Simulation summary

r2SCAN gives NaEuP3O9 (P-1) a spacing between the uppermost valence band and the next one of like spin of 0.01 eV. r2SCAN+U gives RaY2CoO5 (Immm) a spacing between the uppermost valence band and the next one of like spin of 0.14 eV. r2SCAN+rVV10 gives Tl₃AgPu₂Se₆ (C2/m) a spacing between the uppermost valence band and the next one of like spin of 0.00 eV. r2SCAN predicts that LaPuN₂I (P2₁/m) has a spacing between the uppermost valence band and the next one of like spin of 0.04 eV. r2SCAN gives Zn2MnPN4 (I-42m) a spacing between the uppermost valence band and the next one of like spin of 0.11 eV. r2SCAN+U gives CoAl₂TeO₈ (Cmmm) a spacing between the uppermost valence band and the next one of like spin of 0.42 eV. r2SCAN+U predicts that AgBiCo₂F₈ (Cmmm) has a spacing between the uppermost valence band and the next one of like spin of 0.00 eV. r2SCAN+U+rVV10 predicts that RbTlCoBr₄ (P2₁/m) has a spacing between the uppermost valence band and the next one of like spin of 0.00 eV. r2SCAN predicts that BaMn2O4(O2)2 (Fddd) has a spacing between the uppermost valence band and the next one of like spin of 0.00 eV. r2SCAN+U gives Ag₃MnF₇ (Cm) a spacing between the uppermost valence band and the next one of like spin of 0.11 eV. r2SCAN predicts that TlCoVS₃ (P2₁/m) has a spacing between the uppermost valence band and the next one of like spin of 0.15 eV. r2SCAN+U predicts that RaMnO2 (P3121) has a spacing between the uppermost valence band and the next one of like spin of 0.00 eV. r2SCAN+rVV10 gives CdRuCl₆ (C2/m) a spacing between the uppermost valence band and the next one of like spin of 0.58 eV. r2SCAN+U gives GeVO(PO₄) (P1̄) a spacing between the uppermost valence band and the next one of like spin of 0.15 eV. r2SCAN+U gives Ag₂MnF₈ (P3̄m1) a spacing between the uppermost valence band and the next one of like spin of 0.00 eV. r2SCAN+rVV10 predicts that C₂₄H₂₂CuN₄O₁₀S₂ (P1̄) has a spacing between the uppermost valence band and the next one of like spin of 0.30 eV and an absolute energy difference between the majority- and minority-spin VBMs of 0.32 eV. r2SCAN predicts that Sr2TbRuO6 (P21/c) has a spacing between the uppermost valence band and the next one of like spin of 0.13 eV. r2SCAN+U predicts that Ac₃Ga₂CrO₉ (P3̄m1) has a spacing between the uppermost valence band and the next one of like spin of 0.03 eV. r2SCAN+rVV10 gives K2CuBr2Cl2 (Fmmm) a spacing between the uppermost valence band and the next one of like spin of 0.48 eV. r2SCAN+rVV10 predicts that Tl₄Ce₃YS₈ (R3̄m) has a spacing between the uppermost valence band and the next one of like spin of 0.00 eV and an absolute energy difference between the majority- and minority-spin VBMs of 1.04 eV. r2SCAN+U gives La₃Cr₂CmV₂O₁₂ (Pmm2) a spacing between the uppermost valence band and the next one of like spin of 0.07 eV. r2SCAN gives Ce₂OS₂ (Pnma) a spacing between the uppermost valence band and the next one of like spin of 0.00 eV and an absolute energy difference between the majority- and minority-spin VBMs of 1.96 eV. r2SCAN predicts that Gd₃BiO₇ (P1̄) has a spacing between the uppermost valence band and the next one of like spin of 0.06 eV. r2SCAN+U predicts that FeTi₄(PO₄)₆ (P1̄) has a spacing between the uppermost valence band and the next one of like spin of 0.76 eV and an absolute energy difference between the majority- and minority-spin VBMs of 0.79 eV. r2SCAN+U gives Mg₃₀ZnVO₃₂ (P4/mmm) a spacing between the uppermost valence band and the next one of like spin of 0.00 eV and an absolute energy difference between the majority- and minority-spin VBMs of 2.84 eV. r2SCAN gives CaRu(PO₄)₂ (C2/m) a spacing between the uppermost valence band and the next one of like spin of 0.46 eV. r2SCAN+U predicts that CuMg₁₄NiO₁₆ (Pmmm) has a spacing between the uppermost valence band and the next one of like spin of 0.30 eV. r2SCAN predicts that Gd(TeO₃)Br (Pnma) has a spacing between the uppermost valence band and the next one of like spin of 0.00 eV. r2SCAN+U predicts that AgNiF₃ (R3̄c) has a spacing between the uppermost valence band and the next one of like spin of 0.00 eV. r2SCAN+rVV10 predicts that Cs₄Y₃NpS₈ (R3̄m) has a spacing between the uppermost valence band and the next one of like spin of 0.03 eV. r2SCAN+U gives manganese titanate-II a spacing between the uppermost valence band and the next one of like spin of 0.00 eV. r2SCAN+U+rVV10 predicts that C₁₀H₂₂CoN₄O₁₆P₄ (P1̄) has a spacing between the uppermost valence band and the next one of like spin of 0.19 eV and an absolute energy difference between the majority- and minority-spin VBMs of 0.42 eV.